formula	case	method	remark	minimum segregation energy over all sites, relative to a substitutional site in bulk Ru (negative if bound) [eV]
Cl at the (11-21)[1-100] symmetric tilt grain boundary in hcp Ru	one solute atom per 0.84 nm²	r²SCAN	this method missed its lab check	-1.13